DFT results

Crystal & Space group & System & expt. & Functional & Remark & Result \\
\hline
Co₂Ni₃Pt₅Si₅ & R3m, #160 & - & - & r²SCAN & - & density of states within about 0.4 eV of the Fermi level 0.773 states/eV per atom \\
AgAuZnSiTe4 & I-4 & - & - & r²SCAN & - & computed smallest direct gap 0.149 eV \\
Ni2SnSb & P-6m2 & +0.75% biaxial strain in the (11-20) plane & - & PBEsol & - & reflectance at 589 nm 54.58 %; refractive index at 589 nm 2.591; extinction coefficient at 589 nm 3.150; refractive index at 193 nm 1.160; extinction coefficient at 193 nm 2.158 \\
Sc2CuAlO5 & P3m1 & on the lattice of Sc2CuGaO5 & - & HSE06 & - & computed band gap 1.38 eV \\
Al₃GaMg₂O₈ & R3m, #160 & under biaxial strain of +2.4% in the (101̄0) plane, other dimensions fixed & - & r²SCAN & - & hole mass (harmonic mean over directions) 1.653 m_e; energy relative to the unstrained cell 15.22 meV/atom; mean in-plane stress, positive in tension 10.40 GPa \\
Ba₂HfMoO₆ & Fm3̄m, #225 & - & - & r2SCAN+rVV10 & doubtful: it includes the strain energy of another functional's geometry & formation energy -3.23 eV/atom \\
Co₂Ni₅Ru₂ & C2/m, #12 & - & - & MACE-MPA-0 (machine-learned potential) & - & lowest optical phonon at the zone centre (negative if imaginary) 141.0 cm⁻¹ \\
Ca3Ga2O6 & I4/mmm & -1% uniaxial strain along [100] & - & SCAN & - & volume 12.2 Å³/atom \\
IrLiO₆Sn₂ & R3, #146 & - & - & PBEsol & - & lowest optical phonon at the zone centre (negative if imaginary) 143.5 cm⁻¹ \\
Mo₂NbO₈ & C2/m, #12 & - & - & MACE-MPA-0 (machine-learned potential) & - & lowest optical phonon at the zone centre (negative if imaginary) -101.7 cm⁻¹ \\
Cd₂Hg₂S₂Se₃Zn & Cm, #8 & under biaxial strain of +2% in the (100) plane, other dimensions fixed & - & HSE06 & - & mean distance to the nearest neighbour 2.558 Å; shortest distance from Hg to its first shell of neighbours 2.592 Å; longest distance from Hg to its first shell of neighbours 2.710 Å \\
AlGaTa₄ & Cmmm, #65 & - & - & PET-OMat-S (machine-learned potential) & - & bulk modulus 169 GPa \\
AgGaP₂Se₆ & P3̄1c, #163 & - & AgGaP2Se6 (β, trigonal): band gap = 1.91 eV & GW (G0W0@HSE06) & - & computed band gap 1.81 eV \\
CoPt₃Si₄Y₂ & P4̄m2, #115 & - & - & SevenNet-0 (machine-learned potential) & - & bulk modulus 142 GPa \\
CsPbInCl6 & P312 & -0.75% biaxial strain in the (0001) plane & - & PBEsol & - & energy relative to the unstrained cell 0.339 meV/atom; mean in-plane stress, positive in tension -0.189 GPa \\
Cr₂Ir₃Pd₃ & Fmmm, #69 & - & - & PBEsol+DMFT & - & largest lasting moment of a d shell in the paramagnet 2.639 μB; largest instantaneous moment of a d shell 3.178 μB \\
Li₁₀O₉Zn₄ & P4₂/nmc, #137 & under biaxial strain of +1.5% in the (001) plane, other dimensions fixed & - & DD-RSH-CAM & - & computed smallest direct gap 6.024 eV \\
C₃₈H₄₀Cl₆N₆O₂S₂ & P1̄, #2 & under 1 GPa & - & rVV10 & - & longest distance from Cl to its first shell of neighbours 1.788 Å \\
Ca₃CdO₄ & Pmmm, #47 & - & - & BLYP & - & onset of strong absorption (10 per μm) 3.774 eV; reflectance at 589 nm 13.56 %; refractive index at 589 nm 2.166; extinction coefficient at 589 nm 0.000; refractive index at 193 nm 2.143; extinction coefficient at 193 nm 0.848 \\
LuPd3Au & P1 & - & - & r²SCAN & - & volume 17.0 Å³/atom \\
IrO₄Pb₂ & P4/mmm, #123 & - & - & vdW-DF2 & doubtful: it includes the strain energy of another functional's geometry & formation energy -0.98 eV/atom \\
Ca5Au4Mg & P4/mmm & -2.4% uniaxial strain along [001] & - & PBEsol & doubtful & density of states within about 0.2 eV of the Fermi level 0.656 states/eV per atom; energy relative to the unstrained cell 1.764 meV/atom \\
Sr3Ni & P6322 & - & - & r²SCAN & - & computed band gap 0.00 eV \\
Hf₂N₄Sc₃ & R3̄m, #166 & - & - & HSE06 & - & density of states within about 0.2 eV of the Fermi level 0.244 states/eV per atom \\